{"formula": "tetragonal Ag1 Ba1 Ga2 Ir1", "sg": "P4/mmm", "xc": "r2SCAN", "reflectance (450 nm) [%]": 43, "reflectance (550 nm) [%]": 40, "reflectance (633 nm) [%]": 38, "reflectance (650 nm) [%]": 38}
{"formula": "TaV2Ga", "sg": "P4/mmm", "xc": "r2SCAN", "resistivity times mean free path along worst axis [×10⁻¹⁶ Ω m²]": 36.7}
{"formula": "orthorhombic B2 Ca1 La1 Ni2 Pt6", "sg": "Cmmm", "xc": "r2SCAN", "states at Fermi level with spin-orbit coupling [per eV per atom]": 0.48, "cohesive energy with spin-orbit coupling [eV/atom]": 5.58}
{"formula": "Ta13Mo3", "sg": "Amm2", "xc": "r2SCAN", "unscreened plasma energy of free electrons [eV]": 6.96, "least unscreened plasma energy over polarisations [eV]": 6.85, "lowest plasmon [eV]": 22.70, "plasmonic quality −ε1/ε2 at 633 nm": 0.04, "sunlight absorbed by an opaque piece [%]": 34, "daylight through a 10 nm film [%]": 27}
{"formula": "trigonal Ir1 Li1 O6 Te1", "sg": "P-31c", "xc": "r2SCAN", "net moment [μB/atom]": 0.00}
{"formula": "L11 CoPt", "xc": "r2SCAN", "states at Fermi level with spin-orbit coupling [per eV per atom]": 0.89, "cohesive energy with spin-orbit coupling [eV/atom]": 4.93}
{"formula": "K3GdP2", "sg": "Ibam", "xc": "r2SCAN+rVV10", "net moment [μB/atom]": 1.17}
{"formula": "triclinic Cu1 Eu2 O14 S2 Te2", "sg": "P-1", "xc": "r2SCAN+U", "mean Bader charge (Eu) [e]": 2.21, "mean Bader charge (Cu) [e]": 1.28, "mean Bader charge (Te) [e]": 2.43, "mean Bader charge (S) [e]": 4.08, "mean Bader charge (O) [e]": -1.34}
{"formula": "orthorhombic Si1 Ta1 Zr1", "sg": "Pnma", "xc": "r2SCAN", "remark": "metallic, and in good metals electrons carry most of the heat", "electronic thermal conductivity by Wiedemann Franz at 300 K [W/(m K)]": 23, "bulk over shear modulus": 1.71, "longitudinal sound speed [km/s]": 5.72, "transverse sound speed [km/s]": 3.28, "mean sound speed [km/s]": 3.64, "Debye temperature [K]": 414, "minimum lattice thermal conductivity [W/(m K)]": 1.0}
{"formula": "Ba6MgAg2", "sg": "Immm", "xc": "r2SCAN", "nearest neighbours (Ag–Ag) [Å]": 2.89, "nearest neighbours (Ba–Ag) [Å]": 3.42, "nearest neighbours (Ba–Mg) [Å]": 3.73}
{"formula": "Ca2NiRhGe2", "sg": "P-4m2", "xc": "r2SCAN", "energy of formation [eV/atom]": -0.66}
{"formula": "rhombohedral Ag2 Ba2 Mg15", "sg": "R-3m", "xc": "r2SCAN", "mean Bader basin volume (Ba) [Å³]": 31.8, "mean Bader basin volume (Mg) [Å³]": 21.4, "mean Bader basin volume (Ag) [Å³]": 36.2}
{"formula": "Cu2CdI3Br", "sg": "Cm", "xc": "r2SCAN+rVV10", "field gradient Vzz (Br) [×10²¹ V/m²]": -18.4, "field gradient's asymmetry (Br)": 0.39, "quadrupole coupling size (Br) [MHz]": 137, "highest NQR line (Br) [MHz]": 70.4}
{"formula": "LaAgGa5", "sg": "P4/mmm", "xc": "r2SCAN", "nearest neighbours (Ag–Ga) [Å]": 2.67, "nearest neighbours (Ga–Ga) [Å]": 2.81, "nearest neighbours (La–Ga) [Å]": 3.10}
{"formula": "orthorhombic Fe2 Ti2 Zn1", "sg": "Immm", "xc": "r2SCAN", "mean interband ε2 from 800 to 2500 nm": 36}
{"formula": "triclinic C₁₈H₃₆N₈O₈S₂", "sg": "P-1", "xc": "r2SCAN+rVV10", "distance to the next valence band [eV]": 0.00}